Calculations on N on O's site next to a vacancy of O in MgO (Fm-3m) (charge 0, spin 1/2, about C2v symmetry, nucleus: Mg with 1 N at 2.04 Å and 4 O at 2.04 to 2.13 Å, 3.14 Å from the atom with the most spin, mean of 2 alike) with hybrid DFT (HSE06) (remark: the isotropic part lacks core polarization) yield a ²⁵Mg HFC principal component A_ii (smallest in magnitude) of -1.11 MHz, a magnesium-25 hyperfine interaction along the principal axis of second-strongest coupling of -1.14 MHz and a magnesium-25 hyperfine interaction along the principal axis of strongest coupling of -4.32 MHz.